Relaxed structures from a DFT study of one Zr atom on free-standing monolayer 1H-MoSe2 with a vacancy of one Mo and three of its Se neighbours (cut from the upper face)

They can include metastable forms and reference structures, such as a clean host or a free molecule. Learned potentials proposed many of the starting structures, and made any amorphous part.

A slab (Mo26Se51Zr), relaxed in r2SCAN+rVV10:
78
Lattice="14.8664 8.5831 0 -14.8664 8.5831 0 0 0 17" pbc="T T F"
Se 9.918 7.651 6.709
Se -6.622 13.321 6.746
Se -3.263 13.314 6.709
Se -3.226 1.942 6.781
Se -1.589 4.712 6.837
Se 4.872 4.679 6.819
Se -4.96 4.752 6.804
Se -6.644 7.604 6.821
Se -3.302 7.592 6.798
Se 0.002 7.573 6.841
Se 3.282 7.577 6.821
Se 6.584 7.598 6.768
Se -8.359 10.429 6.82
Se -4.975 10.453 6.768
Se -1.642 10.463 6.783
Se 1.655 10.462 6.804
Se 4.944 10.478 6.799
Se 8.259 10.48 6.783
Se 6.578 13.349 6.842
Se 0.088 13.368 6.782
Se 3.305 13.401 6.838
Se 1.606 4.668 6.909
Se -10.003 7.607 6.91
Se -11.995 10.219 6.92
Se -1.466 16.298 6.971
Zr -14.314 8.881 8.14
Mo 11.556 8.572 8.344
Mo -1.646 14.271 8.345
Mo 6.59 5.681 8.413
Mo 8.269 8.544 8.415
Mo -4.96 8.56 8.446
Mo 4.952 8.557 8.446
Mo -6.632 11.416 8.414
Mo -3.313 11.439 8.415
Mo 0 11.436 8.444
Mo 9.923 11.415 8.444
Mo -4.916 14.306 8.369
Mo -1.622 2.849 8.512
Mo -6.605 5.695 8.478
Mo -3.298 5.688 8.464
Mo -0.005 5.684 8.539
Mo 3.279 5.691 8.509
Mo -8.279 8.544 8.51
Mo -1.661 8.566 8.456
Mo 1.649 8.565 8.478
Mo -10.018 11.36 8.489
Mo 3.297 11.433 8.465
Mo 6.607 11.411 8.457
Mo 1.675 14.303 8.513
Mo 4.939 14.287 8.539
Mo 1.604 2.916 8.703
Mo -11.52 8.482 8.704
Se 9.978 7.598 10.042
Se -6.58 13.345 10.036
Se -3.278 13.392 10.042
Se -4.946 4.724 10.117
Se 4.967 4.716 10.104
Se -6.583 7.608 10.133
Se -3.313 7.611 10.111
Se -0.018 7.643 10.141
Se 3.316 7.628 10.132
Se 6.623 7.585 10.076
Se 8.271 10.439 10.089
Se 11.578 10.396 10.09
Se -8.28 10.494 10.104
Se -4.967 10.493 10.076
Se -1.672 10.493 10.089
Se 1.637 10.487 10.117
Se 4.955 10.458 10.111
Se 6.629 13.296 10.142
Se -0.056 13.378 10.09
Se -0.065 1.815 10.19
Se -1.687 4.726 10.168
Se 3.268 13.309 10.168
Se 1.559 16.169 10.19
Se 1.65 4.836 10.283
Se -9.834 7.561 10.283
Se -11.558 10.471 10.291

A slab (Mo26Se51Zr, net moment 2 μB), relaxed in r2SCAN+rVV10:
78
Lattice="14.8664 8.5831 0 -14.8664 8.5831 0 0 0 17" pbc="T T F"
Se -3.383 13.302 6.717
Se -0.001 13.339 6.709
Se 3.382 13.3 6.717
Se -13.243 7.711 6.81
Se -9.912 7.662 6.832
Se 9.91 7.663 6.832
Se 13.243 7.714 6.81
Se -3.234 1.924 6.91
Se 3.233 1.923 6.911
Se -8.22 4.759 6.859
Se -4.925 4.765 6.911
Se 4.923 4.765 6.911
Se 8.218 4.759 6.859
Se -6.6 7.628 6.889
Se -3.277 7.62 6.924
Se 3.276 7.62 6.924
Se 6.598 7.628 6.889
Se -8.284 10.486 6.883
Se -4.968 10.462 6.867
Se -1.621 10.488 6.896
Se 1.619 10.488 6.896
Se 4.967 10.461 6.868
Se 8.282 10.486 6.883
Se -1.612 4.708 6.958
Se 1.609 4.707 6.958
Se -0.001 7.59 6.964
Mo -1.743 14.301 8.297
Mo 1.742 14.3 8.296
Mo -6.598 5.72 8.544
Mo 6.597 5.72 8.544
Mo -11.569 8.544 8.488
Mo 11.568 8.546 8.488
Mo -8.273 8.576 8.535
Mo 8.271 8.576 8.536
Mo -6.613 11.437 8.522
Mo 6.612 11.436 8.522
Mo -3.309 11.463 8.49
Mo 3.308 11.462 8.491
Mo -0.001 11.56 8.511
Mo -4.945 14.31 8.461
Mo 4.944 14.309 8.461
Mo -3.285 5.714 8.585
Mo -0.001 5.669 8.632
Mo 3.283 5.714 8.586
Mo -4.955 8.58 8.553
Mo -1.645 8.6 8.586
Mo 1.643 8.6 8.587
Mo 4.953 8.58 8.554
Mo -9.924 11.429 8.556
Mo 9.922 11.43 8.556
Mo -1.666 2.854 8.656
Mo 1.663 2.854 8.656
Zr 0 16.52 8.861
Se -0.002 1.685 10.029
Se -3.259 13.424 10.09
Se 3.258 13.423 10.091
Se 0 13.842 10.08
Se -4.966 4.755 10.217
Se 4.964 4.755 10.217
Se -9.973 7.585 10.163
Se -6.622 7.628 10.202
Se -3.308 7.647 10.232
Se 3.307 7.646 10.232
Se 6.621 7.627 10.202
Se 9.971 7.585 10.163
Se -11.553 10.386 10.218
Se 11.551 10.387 10.219
Se -8.253 10.483 10.196
Se -4.941 10.517 10.179
Se 4.939 10.516 10.179
Se 8.251 10.483 10.196
Se -1.636 10.589 10.18
Se 1.635 10.589 10.181
Se -6.577 13.359 10.158
Se 6.575 13.359 10.158
Se -1.687 4.733 10.291
Se 1.685 4.733 10.291
Se -0.001 7.639 10.254

A slab (Mo26Se51Zr, net moment 2 μB), relaxed in r2SCAN+rVV10:
78
Lattice="14.8664 8.5831 0 -14.8664 8.5831 0 0 0 17" pbc="T T F"
Se 8.25 4.764 6.745
Se 9.925 7.677 6.708
Se -3.258 13.34 6.708
Se -3.22 1.968 6.78
Se -1.583 4.739 6.836
Se 4.878 4.706 6.819
Se -8.282 4.792 6.84
Se -4.953 4.779 6.802
Se -6.638 7.631 6.819
Se -3.295 7.619 6.797
Se 0.009 7.599 6.84
Se 3.289 7.604 6.82
Se 6.59 7.625 6.767
Se -8.353 10.456 6.819
Se -4.969 10.479 6.767
Se -1.636 10.49 6.782
Se 1.661 10.489 6.803
Se 4.95 10.504 6.797
Se 8.265 10.506 6.782
Se 0.094 13.394 6.78
Se 3.311 13.427 6.836
Se 2.878 1.663 6.917
Se 1.613 4.694 6.909
Se -9.995 7.634 6.909
Se 13.408 7.741 6.973
Zr 0.559 0.325 8.141
Mo 11.562 8.599 8.344
Mo -1.641 14.296 8.344
Mo -4.937 2.859 8.443
Mo 6.596 5.708 8.413
Mo 9.956 5.749 8.368
Mo -4.954 8.587 8.445
Mo 4.959 8.584 8.445
Mo 8.276 8.571 8.414
Mo -6.626 11.443 8.413
Mo -3.307 11.465 8.414
Mo 0.006 11.463 8.443
Mo 4.854 2.804 8.489
Mo -1.617 2.876 8.511
Mo -9.921 5.731 8.537
Mo -6.599 5.722 8.476
Mo -3.292 5.715 8.463
Mo 0.002 5.71 8.537
Mo 3.285 5.718 8.509
Mo -8.273 8.571 8.509
Mo -1.655 8.593 8.455
Mo 1.656 8.592 8.476
Mo 6.613 11.438 8.455
Mo 3.303 11.459 8.463
Mo 1.681 14.328 8.511
Mo 1.612 2.942 8.703
Mo -11.513 8.511 8.703
Se 8.293 4.789 10.036
Se 9.984 7.625 10.042
Se -3.273 13.417 10.042
Se 4.973 4.743 10.103
Se -4.94 4.751 10.116
Se -6.576 7.634 10.131
Se -3.307 7.638 10.11
Se 6.629 7.612 10.075
Se -0.012 7.669 10.14
Se 3.322 7.655 10.132
Se 11.583 10.423 10.089
Se -8.273 10.52 10.103
Se -4.961 10.519 10.075
Se -1.665 10.52 10.088
Se 1.644 10.514 10.116
Se 4.961 10.485 10.11
Se 8.277 10.466 10.088
Se 6.635 13.323 10.14
Se -0.051 13.404 10.089
Se -0.058 1.843 10.189
Se -1.681 4.753 10.167
Se 3.275 13.335 10.167
Se 1.566 16.195 10.188
Se 3.315 1.915 10.292
Se 1.657 4.862 10.282
Se -9.828 7.588 10.282

A slab (Mo26Se51Zr), relaxed in r2SCAN+rVV10:
78
Lattice="14.8664 8.5831 0 -14.8664 8.5831 0 0 0 17" pbc="T T F"
Se -0.001 1.913 6.7
Se -13.214 7.631 6.778
Se 13.214 7.631 6.778
Se -3.306 1.913 6.858
Se 3.304 1.914 6.857
Se -1.669 4.791 6.875
Se 1.666 4.791 6.874
Se -9.872 7.636 6.874
Se 9.872 7.637 6.875
Se -3.33 13.316 6.868
Se -0.001 13.346 6.852
Se 3.329 13.315 6.868
Se -4.946 4.749 6.988
Se 4.944 4.748 6.987
Se -8.231 4.753 6.977
Se 8.229 4.753 6.977
Se -6.593 7.622 6.994
Se -3.303 7.641 6.991
Se 3.301 7.641 6.991
Se 6.591 7.622 6.994
Se -0.001 7.663 6.971
Se -8.282 10.493 6.991
Se -4.968 10.482 6.993
Se -1.64 10.509 6.985
Se 1.638 10.509 6.985
Se 4.966 10.481 6.993
Se 8.28 10.492 6.991
Mo -1.565 2.835 8.436
Mo 1.562 2.836 8.435
Mo -11.595 8.535 8.444
Mo 11.595 8.536 8.445
Mo -1.691 14.353 8.432
Mo 1.69 14.352 8.432
Zr -0.001 0.09 8.562
Mo -4.888 2.825 8.621
Mo 4.886 2.825 8.621
Mo -9.943 5.743 8.563
Mo -6.593 5.711 8.646
Mo -3.281 5.702 8.619
Mo -0.001 5.688 8.557
Mo 3.278 5.702 8.618
Mo 6.591 5.711 8.646
Mo 9.941 5.743 8.563
Mo -8.282 8.571 8.624
Mo -1.649 8.6 8.643
Mo 1.647 8.6 8.643
Mo 8.28 8.571 8.624
Mo -6.623 11.438 8.646
Mo 6.621 11.438 8.646
Mo -3.301 11.475 8.62
Mo -0.001 11.523 8.616
Mo 3.299 11.475 8.62
Mo -4.952 8.581 8.657
Mo 4.95 8.581 8.657
Se -3.019 1.747 10.171
Se 3.014 1.746 10.17
Se -1.587 4.647 10.201
Se 1.585 4.647 10.201
Se -10.03 7.637 10.21
Se 10.029 7.637 10.211
Se -3.242 13.454 10.21
Se 3.24 13.453 10.21
Se -0.001 13.691 10.168
Se -4.912 4.728 10.286
Se 4.91 4.728 10.286
Se -8.297 4.791 10.267
Se 8.295 4.791 10.268
Se -6.627 7.625 10.3
Se -3.285 7.607 10.298
Se -0.001 7.585 10.265
Se 3.283 7.607 10.298
Se 6.625 7.625 10.3
Se -8.316 10.477 10.286
Se -4.945 10.512 10.298
Se -1.636 10.548 10.283
Se 1.634 10.547 10.282
Se 4.943 10.511 10.298
Se 8.313 10.477 10.286
